Simulation summary

pyrite-type platinum dibismuthide (Pa-3), hole-type charge carriers | HSE06+SOC | maximum S²σ/τ at 300 K: 6.9 ×10¹⁰ W/(m K² s) | maximum S²σ/τ at 600 K: 13 ×10¹⁰ W/(m K² s) | maximum S²σ/τ at 900 K: 11 ×10¹⁰ W/(m K² s)
CuPt-ordered GaAlAs2 | HSE | clamped-ion dielectric permittivity ε(∞): 9.43 | refractive index: 3.07 | optical anisotropy Δn: 0.012 | sub-gap reflectivity R: 0.259 | electronic polarizability: 16.1 Å³ per formula unit
orthorhombic Bi12FeO20 (I222) | r²SCAN+U and HSE06 | maximum thickness-shear-mode (TSM) coupling coefficient k²: 19.9 % | maximum effective transverse piezoelectric coefficient e31,f: 2.28 C/m2 | largest energy harvesting figure of merit e31,f²/ε: 10.2 GPa
cubic AlCr4S8 (F-43m), at 300 K | r²SCAN | median phonon MFP for thermal transport: 48 nm | median vg (heat carriers): 2.9 km s⁻¹ | median lifetime of the phonons responsible for heat conduction: 13 ps
D03 Ta3W | PBEsol+SOC | Tc (μ* = 0.10): 3.4 K | Tc (μ* = 0.16): 1.4 K
monoclinic dialuminum triselenide (Al2Se3) (Cc), hole-type charge carriers | r²SCAN+SOC | absolute Seebeck coefficient S(T = 900 K) at doping level N = 1e+18 cm⁻³: 739 uV/K | absolute Seebeck coefficient S(T = 900 K) at doping level N = 1e+19 cm⁻³: 541 uV/K | absolute Seebeck coefficient S(T = 900 K) at doping level N = 1e+20 cm⁻³: 343 uV/K | absolute Seebeck coefficient S(T = 900 K) at doping level N = 1e+21 cm⁻³: 148 uV/K
orthorhombic BaEr2NiO5 (Immm) | r²SCAN+U | mean on-site interatomic force constant (IFC) for Ba: 91 N/m | mean on-site interatomic force constant (IFC) for Er: 249 N/m | mean on-site interatomic force constant (IFC) for Ni: 266 N/m | mean on-site interatomic force constant (IFC) for O: 162 N/m
orthorhombic NaCdVO4 (Cmcm), electron transport | r²SCAN+SOC | absolute Seebeck coefficient S(T = 300 K) at doping level N = 1e+18 cm⁻³: -688 uV/K | absolute Seebeck coefficient S(T = 300 K) at doping level N = 1e+19 cm⁻³: -490 uV/K | absolute Seebeck coefficient S(T = 300 K) at doping level N = 1e+20 cm⁻³: -300 uV/K | absolute Seebeck coefficient S(T = 300 K) at doping level N = 1e+21 cm⁻³: -157 uV/K